Computed values

BaAuInGe₂ in I4mm; r2SCAN; first-neighbor distance r(Au–Ge) 2.64 Å; first-neighbor distance r(Au–In) 2.77 Å; first-neighbor distance r(Ba–Ge) 3.56 Å